Calculated properties

compound  symmetry  system  functional  effective mass of electrons [mₑ]
Rb2Pt3S4  Fmmm  -2% biaxial strain in the (001) plane  DFT (LDA)  0.78
AlGaP2Te4Se4  P1, triclinic  -  DFT-r2SCAN  0.62
YIn3Ge4O14  R-3m, rhombohedral  -  LAK  0.27
Hf2SnS5Se  P3m1, trigonal  (0001)-plane biaxial strain: +1.5%  TASK  0.59